Computed values

At the LAK on r2SCAN geometries level, a Zn atom (bonded to 4 O; 3.24 Å from the defect) at interstitial H (charge +1; as a hydroxyl; nearest metals In at 2.5 Å, In at 2.6 Å, In at 2.7 Å, In at 2.8 Å and In at 3.2 Å) in indium zinc oxide (amorphous, 5 In per 1 Zn) (remark: such values missed their lab check; a learned potential made the glass) shows a ⁶⁷Zn quadrupole coupling C_Q (eQV_zz/h) of -13.8 MHz.